Q: What does r2SCAN give for LiNdO2 in P21/c?
A: The calculated density is 6.15 g/cm^3 and the energy relative to the most stable decomposition products is -9 meV/atom.

In the lab, CW (P-6m2) shows a mean surface energy of 2.8 J/m².
Task: estimate the PBEsol result for hexagonal CW(101̄0) surface.
Answer: surface formation energy 4.01 J/m^2

Q: What does r2SCAN+rVV10 give for Ag₂BeSiTe₄(110) surface in I4̄?
A: The surface formation energy is 0.55 J/m^2.

Task: estimate the r2SCAN+rVV10, against HSE06's band edges result for a phosphorus dopant on a sulfur site in C₂N₂S₂Se in Pnma.
Answer: distance of the deepest charge transition level from the closer band edge 1.00 eV, EC − ED 2.19 eV and depth of the impurity acceptor level above the top of the valence band 2.16 eV

Task: estimate the HSE06 result for Ag₁₆S₁₆Sn₇Te₈W in Fmm2.
Answer: calculated Eg 0.76 eV

Q: What does r2SCAN+rVV10 give for Lu₆O₁₂U in R3̄?
A: The calculated density is 9.80 g/cm^3, the energy relative to the most stable decomposition products is -10 meV/atom and the atomization energy per atom is 7.42 eV/atom.

Task: estimate the r2SCAN result for a neutral lanthanum vacancy defect in Ag₉La₂Mg₃ in C222.
Answer: net moment change per monovacancy (ΔM_vac) 0.00 μB

Task: estimate the r2SCAN result for Ge₄In₂Ir₄Sr in I4̄2m.
Answer: formation enthalpy -0.55 eV/atom

Task: estimate the r2SCAN+U+rVV10 result for double perovskite MnNiO₆Sc₂(111) surface.
Answer: electron affinity (semilocal DFT) 4.58 eV and ionization potential (semilocal DFT) 6.75 eV

Task: estimate the r2SCAN result for BMgSc in P3̄m1.
Answer: surface energy γ of the lowest-energy face in its most stable termination 0.74 J/m^2 and work function Φ for the most stable facet and termination 3.92 eV

Task: estimate the r2SCAN result for Mg₃Mo₂O₉ in Pnma (no spin).
Answer: average volume per atom 14.1 Å³/atom

Q: What does r2SCAN give for Al₇AsO₄₈Ta₁₆ in Fmmm?
A: The average volume per atom is 10.8 Å³/atom.